amorphous In-Ga-Zn oxide (In:Ga:Zn = 4:1:1), O atom (bonded to 1 In, 2 Ga and 1 Zn at 1.83 to 2.39 Å), defect-free, quenched sample 1 by LAK on r2SCAN geometries (remark: such values missed their lab check; a learned potential made the glass) -> quadrupole coupling C_Q of ¹⁷O -3.60 MHz
amorphous InGaZnO₄ cooled from the melt at 270 K/ps, Ga atom (bonded to 4 O; 3.22 Å from the defect) at an O vacancy (charge +2; the missing O was bonded to 2 In and 1 Ga; nearest metals In at 2.6 Å, In at 2.6 Å, Zn at 2.8 Å, In at 2.9 Å and Ga at 3.1 Å) by DFT-r2SCAN (remark: such values missed their lab check; a learned potential made the glass; the sign means little, as η is near 1) -> quadrupole coupling C_Q of ⁷¹Ga -23.6 MHz, field-gradient asymmetry η 0.99
perovskite CaNiH₃, r2SCAN-relaxed structure by DFT-PBEsol -> product ρλ of resistivity and mean free path (constant mean free path) 13.3 ×10⁻¹⁶ Ω m²
Au₃In [Pmmn], averaged over crystallographic orientations, no grain boundaries, Fuchs-Sondheimer p = 0, b > a by PBEsol + a Boltzmann size-effect model (remark: not checked against measurements; its bulk resistivity comes from a calculation that missed its lab check) -> square-wire resistivity at 295 K (5 nm wide) 28.2 μΩ cm, square-wire resistivity at 295 K (10 nm wide) 18.7 μΩ cm, square-wire resistivity at 295 K (20 nm wide) 13.9 μΩ cm, square-wire resistivity at 295 K (50 nm wide) 11.1 μΩ cm
cleavage of the B–O bond in the borosilicate glass model cluster B(OH)F–OSi(OH)₃ by aqueous HF in the presence of H₃O⁺, with 3 extra water molecules treated explicitly, 1 mol L⁻¹ preassembled etchant, via an associative pathway by ωB97M-V/C-PCM//B3LYP-D4 (remark: this method missed its lab check) -> Gibbs energy of the reactant complex relative to the separated reactants (25 °C) 25.5 kJ/mol, Gibbs energy of the first transition state relative to the separated reactants (B-F forms and H transfer, 25 °C) 32.5 kJ/mol, Gibbs energy of the first intermediate relative to the separated reactants (adduct, 25 °C) 20.3 kJ/mol, Gibbs energy of the second transition state relative to the separated reactants (H transfer, 25 °C) 28.0 kJ/mol, Gibbs energy of the second intermediate relative to the separated reactants (adduct, 25 °C) 13.3 kJ/mol, Gibbs energy of the product complex relative to the separated reactants (25 °C) 8.5 kJ/mol
a-Ga₂O₃, O atom (bonded to 3 Ga; to 4 Ga without the defect; 2.13 Å from the defect) at an O vacancy holding one H (charge +1; as H on metal; the missing O was bonded to 3 Ga; nearest metals Ga at 1.9 Å, Ga at 2.2 Å, Ga at 2.3 Å, Ga at 3.3 Å and Ga at 3.7 Å) by HSE06 on r2SCAN geometries (remark: such values missed their lab check; a learned potential made the glass) -> quadrupole coupling C_Q of ¹⁷O 5.91 MHz
YAl₃N₄ [Cm], P replacing N (PN), ordered alloy, Wyckoff position 2a, coordinated by 4 Al at an average distance of 2.02 Å, chemical potentials referenced to the elemental phases by r2SCAN with HSE06 band edges (remark: not checked against measurements) -> formation energy with Fermi level in mid gap 0.81 eV, most stable charge with Fermi level in mid gap 0.00 e
W [Im-3m], Zr on W's site by PBEsol + defect scattering theory (remark: spin-orbit coupling would change it) -> residual resistivity in the dilute limit 1.60 μΩ cm per at.%
reaction Ta(HN(CH3)2)N* → TaN* + HN(CH3)2* on N-terminated ε-TaN(10-11) by harmonic transition-state theory on optB88-vdW//rev-vdW-DF2 (remark: the same calculation in rev-vdW-DF2 missed its lab check on barriers) -> log10 of the forward rate constant in s⁻¹ (200 °C) 5.1, log10 of the forward rate constant in s⁻¹ (300 °C) 6.5, log10 of the forward rate constant in s⁻¹ (400 °C) 7.5, log10 of the backward rate constant in s⁻¹ (300 °C, per site at unit coverages) 4.9
SiI4 adsorbed on Si-terminated tetragonal WSi2(112) by r2SCAN+rVV10//rev-vdW-DF2 (remark: the same calculation in rev-vdW-DF2 missed its lab check; a pose with a barely broken bond is lower; some starts fell apart, so it may be short-lived) -> adsorption energy (negative if bound) -0.79 eV, formation energy (against HI(g), SiH4(g) and H2(g)) -3.54 eV
La₅Cu₄P₄O₄Cl₂ [I4/mmm], r2SCAN-relaxed structure by r2SCAN + SOC + Boltzmann transport with a constant relaxation time (remark: the same calculation in r2SCAN missed its lab check on Hall coefficients for a constant mean free path; a component's sign depends on the scattering that is assumed; may not be converged; so anisotropic that a polycrystal's value can lie far from the mean; numerically unsure, as it hardly conducts in one direction) -> ordinary weak-field Hall coefficient at 295 K (negative if electron-like) (field along a) 49.0 ×10⁻¹⁰ m³/C, ordinary weak-field Hall coefficient at 295 K (negative if electron-like) (field along c) -3.11 ×10⁻¹⁰ m³/C, ordinary weak-field Hall coefficient at 295 K (negative if electron-like) (averaged over directions) 31.6 ×10⁻¹⁰ m³/C
a-HfO₂ with a surface OH coverage of 6.7 per nm², reaction O-[C6H11]* + Hf(NMe2)4 → O-Hf(NMe2)3* + [C6H11]NMe2 (Hf(NMe2)4 = tetrakis(dimethylamido)hafnium) at a full inhibitor layer of 3-hexyne (bound by hexyne + H* → C6H11*; 2.5 per nm²), less one molecule per cell,, at a gas pressure of 10 Pa, in a 1.19 nm² simulation cell by transition-state theory on HSE06-D3(BJ)//r2SCAN+rVV10 (remark: not checked against measurements; an unconfirmed saddle; one patch of a glass that a learned potential made; the separated products may be too high; with estimated vibrations) -> log10 of the net rate per site in s⁻¹, ignoring competing reactions (150 °C) -11.7, log10 of the net rate per site in s⁻¹, ignoring competing reactions (250 °C) -10.8, log10 of the net rate per site in s⁻¹, ignoring competing reactions (350 °C) -10.2